Calculated properties

With HSE06 on r2SCAN geometries, we obtain for a Zn atom (bonded to 3 O at 1.90 to 1.94 Å) in amorphous ternary oxide containing gallium and zinc in a mole ratio of 2 to 1 (quenched, defect-free, sample ID 3) (remark: such values missed their lab check; a learned potential made the glass) a quadrupole coupling C_Q of ⁶⁷Zn of 49.4 MHz.